DFT results

With HSE06, we obtain for a (101̄0)-oriented surface of La₄AgZn₂Al (space group R3̄m) (4.6 Å film) a calculated energy band gap of 0.0 eV.
Calculations on a (100)-oriented surface of ordered SrS₀.₂Se₀.₈ (space group I4/mmm) (6.5 Å film) with PBEsol yield a calculated energy band gap of 1.1 eV.
With vdW-DF3-opt1, we obtain for ZrSe₅ (space group Cmcm) a calculated energy band gap of 0.0 eV.
Calculations on a (010)-oriented surface of Ga₃NP₂ (space group Imm2) (16.4 Å film) with HSEsol yield a calculated energy band gap of 1.1 eV.
With HSE06, we obtain for the (010) surface of Pd6Ag5Bi (space group Cmmm) (12.5 Å film) a calculated energy band gap of 0.0 eV.
Calculations on a (112̄0)-oriented surface of ScPt₄Al₃ (space group R3̄m) (4.3 Å film) with HSE06 yield a calculated energy band gap of 0.0 eV.
With PBEsol, we obtain for CrMnIrSi (space group F-43m) (remark: doubtful) a calculated energy band gap of 0.0 eV.
With HSE06, we obtain for a (110)-oriented surface of V₄Pt₅Au (space group P4/mmm) (3.8 Å film) a calculated energy band gap of 0.0 eV.
Calculations on a (010)-oriented surface of ZrTiN (space group C2/m) (6.3 Å film) with HSEsol yield a calculated energy band gap of 0.0 eV.
Calculations on Ca₃Bi₃As₂PS₃ (space group Cm) with mTASK yield a calculated energy band gap of 1.9 eV.
With HSE06, we obtain for a (101̄0)-oriented surface of InSbTe₂ (space group R3̄m) (3.8 Å film) a calculated energy band gap of 0.0 eV.
Calculations on Cd2SiGeP3As (space group P1) with WC yield a calculated energy band gap of 1.0 eV.
Calculations on an isolated sheet of PoHgSe₂ (space group C2/m) (2 layers) with HSE06+D3 yield a calculated energy band gap of 1.3 eV.
Calculations on Zr₂NbCo₄Ge₄ (space group Imm2) with HISS yield a calculated energy band gap of 0.0 eV.
Calculations on Ba₂SnP₂ (space group P2₁/c) with r2SCAN0 yield a calculated energy band gap of 1.4 eV.
With HSEsol, we obtain for YSc₂InN₄ (space group P2/m) a calculated energy band gap of 1.8 eV.